{"compound": "t-ZrO2(001)/tetragonal molybdenum dioxide (001)", "method": "r2SCAN+rVV10", "remark": "an idealized interface; this method failed its lab check", "clamped-ion inverse interface capacitance [m²/F]": 3.7, "ΔEOT (frozen ions) [Å]": 1.3}
{"compound": "cubic strontium fluoride (111)/cubic titanium nitride (100)", "method": "r2SCAN+rVV10", "remark": "an idealized interface; this method failed its lab check", "clamped-ion inverse interface capacitance [m²/F]": 2.8, "ΔEOT (frozen ions) [Å]": 1.0}
{"compound": "trigonal germanium dioxide (10-10)/body-centered cubic niobium(110)", "method": "r2SCAN+rVV10", "remark": "an idealized interface; this method failed its lab check", "clamped-ion inverse interface capacitance [m²/F]": -3.4, "ΔEOT (frozen ions) [Å]": -1.2}
{"compound": "Fm-3m ZrO2(110), distorted by relaxation, on P42/mnm RuO2(100)", "method": "r2SCAN+rVV10", "remark": "an idealized interface; this method failed its lab check", "clamped-ion inverse interface capacitance [m²/F]": 3.7, "ΔEOT (frozen ions) [Å]": 1.3}
{"compound": "monoclinic alumina(100)/rutile-type ruthenium dioxide (101)", "method": "r2SCAN+rVV10", "remark": "an idealized interface; this method failed its lab check", "clamped-ion inverse interface capacitance [m²/F]": 2.1, "ΔEOT (frozen ions) [Å]": 0.7}
{"compound": "cubic magnesium aluminate (100)/tetragonal titanium aluminide (110)", "method": "r2SCAN+rVV10", "remark": "an idealized interface; this method failed its lab check", "clamped-ion inverse interface capacitance [m²/F]": 0.7, "ΔEOT (frozen ions) [Å]": 0.2}
{"compound": "trigonal silicon nitride (10-10)/face-centered cubic palladium(110)", "method": "r2SCAN+rVV10", "remark": "an idealized interface; this method failed its lab check", "clamped-ion inverse interface capacitance [m²/F]": -3.4, "ΔEOT (frozen ions) [Å]": -1.2}
{"compound": "Aea2 Si2CN4(100) on Fm-3m Ir(111)", "method": "r2SCAN+rVV10", "remark": "an idealized interface; this method failed its lab check", "clamped-ion inverse interface capacitance [m²/F]": -3.9, "ΔEOT (frozen ions) [Å]": -1.3}
{"compound": "Pnma SrZrO3(010) on Fm-3m Cu(100)", "method": "r2SCAN+rVV10", "remark": "an idealized interface; this method failed its lab check", "clamped-ion inverse interface capacitance [m²/F]": -0.9, "ΔEOT (frozen ions) [Å]": -0.3}
{"compound": "orthorhombic AlGaN2(010)/cubic tantalum carbide (100)", "method": "r2SCAN+rVV10", "remark": "carriers leaked into the film; an idealized interface; this method failed its lab check", "clamped-ion inverse interface capacitance [m²/F]": -1.3, "ΔEOT (frozen ions) [Å]": -0.5}
{"compound": "rhombohedral gallium oxide (0001)/hexagonal tungsten carbide (11-20)", "method": "r2SCAN+rVV10", "remark": "an idealized interface; this method failed its lab check", "clamped-ion inverse interface capacitance [m²/F]": 0.1, "ΔEOT (frozen ions) [Å]": 0.0}
{"compound": "P4/nmm LaOBr(001) on Fm-3m Ag(100)", "method": "r2SCAN+rVV10", "remark": "carriers leaked into the film; an idealized interface; this method failed its lab check", "clamped-ion inverse interface capacitance [m²/F]": 0.8, "ΔEOT (frozen ions) [Å]": 0.3}
{"compound": "tetragonal lanthanum oxybromide (001)/CaF2-type nickel disilicide (110)", "method": "r2SCAN+rVV10", "remark": "an idealized interface; this method failed its lab check", "clamped-ion inverse interface capacitance [m²/F]": 8.8, "ΔEOT (frozen ions) [Å]": 3.0}
{"compound": "α-CaF2(110)/body-centered cubic molybdenum(110)", "method": "r2SCAN+rVV10", "remark": "an idealized interface; this method failed its lab check", "clamped-ion inverse interface capacitance [m²/F]": 0.2, "ΔEOT (frozen ions) [Å]": 0.1}
{"compound": "hexagonal silicon nitride (10-10)/face-centered cubic aluminum(110), which rearranged", "method": "r2SCAN+rVV10", "remark": "an idealized interface; this method failed its lab check", "clamped-ion inverse interface capacitance [m²/F]": 0.5, "ΔEOT (frozen ions) [Å]": 0.2}
{"compound": "tetragonal Zr3GeO8(001)/tetragonal tungsten disilicide (001)", "method": "r2SCAN+rVV10", "remark": "an idealized interface; this method failed its lab check", "clamped-ion inverse interface capacitance [m²/F]": -0.2, "ΔEOT (frozen ions) [Å]": -0.1}